Calculated properties

| formula | space group | functional | calculated smallest direct gap [eV] | calculated band gap including spin-orbit coupling [eV] | calculated density [g/cm^3] | E_compound − E_competing phases [meV per atom] |
|---|---|---|---|---|---|---|
| In2(NH2)S2Cl | Pmmn | HSE06+D3 | 2.31 | 2.31 | 4.31 | 75 |